Simulation summary

* LiRuO3 (R3c): DFT-r2SCAN net spin moment 0.6 μB/atom
* Zr2Ca2N2S3 (C2/m): DFT-r2SCAN net spin moment 0.0 μB/atom
* VScCoS4 (Imma): r2SCAN+rVV10 net spin moment 0.1 μB/atom
* SrCaFeP2O8 (P-1): r2SCAN+U net spin moment 0.0 μB/atom
* Zr2CN4 (P2_1/c): DFT-r2SCAN net spin moment 0.0 μB/atom
* Fe4Nb7Ge2 (C2/m): DFT-r2SCAN net spin moment 0.0 μB/atom
* BaPdAl2O5 (C2221): DFT-r2SCAN net spin moment 0.0 μB/atom
* GaIrAg2 (Fm-3m): DFT-r2SCAN net spin moment 0.0 μB/atom
* In2S3 (Immm): r2SCAN+rVV10 net spin moment 0.0 μB/atom
* Sc6MgK8GeS16 (P2/m): DFT-HSE06 net spin moment 0.0 μB/atom
* FeYCa2O5 (P6_3/mmc): DFT-r2SCAN net spin moment 0.0 μB/atom
* GaMoSi (Fdd2): DFT-r2SCAN net spin moment 0.0 μB/atom
* ZrCaO (R3m): DFT-r2SCAN net spin moment 0.0 μB/atom
* AlGa2FeN4 (P2_1): DFT-r2SCAN net spin moment 0.0 μB/atom
* Mn3TeCl10 (Pnn2): r2SCAN+rVV10 (remark: the magnetic order is undecided) net spin moment 0.4 μB/atom
* Cu2FeMg (I-4m2): DFT-r2SCAN net spin moment 0.0 μB/atom
* PdBiLaS5 (Pca2_1): r2SCAN+rVV10 net spin moment 0.0 μB/atom
* magnesium polonide (F-43m): r2SCAN+rVV10 net spin moment 0.0 μB/atom
* Ga5Cr3Sr (Pnma): DFT-r2SCAN net spin moment 0.0 μB/atom
* ReTi5Ba2O14 (R-3m): r2SCAN+U net spin moment 0.0 μB/atom
* InSi (Cmc21): DFT-r2SCAN net spin moment 0.0 μB/atom
* MnCoNi2Al2 (P4/mmm): DFT-r2SCAN net spin moment 0.9 μB/atom
* Sn3AlMn8Nb3Ta (Pm-3m): DFT-r2SCAN net spin moment 1.4 μB/atom
* Ti4Mn4AlH2 (Cmcm): DFT-r2SCAN (remark: the magnetic order is undecided) net spin moment 0.6 μB/atom